DFT results

Compound & Case & Theory & Remark & Initial-state O 1s core-level binding energy shift relative to the O average in the defect-free film [eV] & ΔE$_B$(O 1s, initial state) with respect to the same site in the defect-free cell [eV] \\
\hline
a-InGaZnO$_4$ at a low density of 5.53 g/cm³ & O atom (neighbours Ga at 1.82 Å (which has 4 O), Ga at 1.89 Å (3 O), In at 2.06 Å (5 O); 3.01 Å from the defect) at an O vacancy (charge 0; the missing O was bonded to 2 In, 1 Ga and 1 Zn; nearest metals Ga at 1.4 Å, Zn at 1.6 Å, In at 2.5 Å, In at 2.9 Å and Ga at 3.1 Å) & r2SCAN & not checked against measurements; a learned potential made the glass; with the core hole its sign may differ & 0.46 & -0.39 \\